- the reaction N2H4* → NH2NH* + H* on Ir(111) precovered with 7.8 Cl per nm², 1.03 nm² cell: optB88-vdW//rev-vdW-DF2 (remark: not checked against measurements; the layer rearranges into a higher form than its reference, and a lower one may exist; the search may have missed a lower arrangement of the layer) ΔE_rxn (species adsorbed separately) 0.83 eV
- dried amorphous SiO2, with strained, exposed Si and 1.4 free OH per nm², reaction O-H* + InMe3 → O-InMe2* + CH4 (first ligand exchange), 1.45 nm² cell: HSE06-D3(BJ)//r2SCAN+rVV10 with a CCSD(T) cluster correction (remark: not checked against measurements; one patch of a glass that a learned potential made) reaction energy with reactants and products at infinite separation -1.76 eV, E(adsorbed products before desorption) − E(separated reactants) -1.91 eV, energy required to desorb the gaseous product 0.15 eV
- uncovered Al(111) surface, reaction Cu(acac)2 → Cu(acac)* + acac* (dissociative adsorption), 1.10 nm² cell: rev-vdW-DF2//r2SCAN+rVV10 (remark: not checked against measurements) reaction energy relative to the separated reactants -3.46 eV, product energy referenced to the separated reactants, at the energetically preferred site found -3.62 eV
- HfF4(100), ligand transfer F* + BCl3 → Cl* + BFCl2, which hands Cl to a top Hf atom (originally bonded to 6 F; already with 2 Cl in place of as many F), 1.52 nm² cell: RPBE//r2SCAN+rVV10 (remark: not checked against measurements; other bonds change too) ΔE (separated reactants → separated products) 0.72 eV, energy of reaction from the isolated reactants to the adsorbed products, without desorption 0.97 eV, energy change on desorption of the gaseous product -0.25 eV
- SiH4(ads) → SiH3(ads) + H(ads) on Mo3Si(110) (Si termination, Br precoverage 7.4 nm⁻²), 1.35 nm² cell: rev-vdW-DF2 (remark: not checked against measurements; the layer rearranges into a higher form than its reference, and a lower one may exist; an adsorbed state may be short-lived) ΔE_rxn (species adsorbed separately) 0.33 eV
- Ti(0001) with 3.4 F/nm² on the terrace, etch step *TiF + *F → TiF2(g) (the Ti is an adatom, and takes F from the terrace), 1.19 nm² cell: r2SCAN+rVV10 (remark: not checked against measurements; r2SCAN+rVV10's magnetism here may be an artefact) ΔE_rxn before desorption of the products 0.25 eV, energy change to the adsorbed product in its lowest-energy binding mode found 0.14 eV
- cyclo[CCHCH2CHCHCHCHCH]_ads → cyclo[CCCH2CHCHCHCHCH]_ads + H_ads at the rhodium (100) surface: rev-vdW-DF2 (remark: not checked against measurements) ΔE_rxn (species adsorbed separately) -0.15 eV
- reaction Ti(CH3)2Cp2* + H* → Ti(CH3)Cp2* + CH4* on N/Ti-terminated TiN(100): r2SCAN+rVV10//rev-vdW-DF2 (remark: this method puts whole depositions too far uphill) ΔE_rxn (species adsorbed separately) -1.44 eV